Calculated properties

crystal	symmetry	case	functional	formation energy of the donor in its ionized state for EF at the bottom of the conduction band [eV]
CuCd2GaS4	I-42m	In on Cd's site	derived from HSE06, and from a hydrogen-like model (on r²SCAN's band mass), and from the study of a defect (r²SCAN, against HSE06's band edges)	0.81
Ge₆Si₆₅Sb₄	R3	point defect P_Si	derived from HSE06, and from a hydrogen-like model (on r²SCAN's band mass), and from the study of a defect (r²SCAN, against HSE06's band edges)	-0.31
Hg2CdZnSe4	I-4	Br on Se's site	derived from HSE06, and from a hydrogen-like model (on r²SCAN+rVV10's band mass), and from the study of a defect (r²SCAN+rVV10, against HSE06's band edges)	0.36
ZnInSnN₃	Cc	point defect O_N	derived from HSE06, and from a hydrogen-like model (on r²SCAN+rVV10's band mass), and from the study of a defect (r²SCAN+rVV10, against HSE06's band edges)	-0.12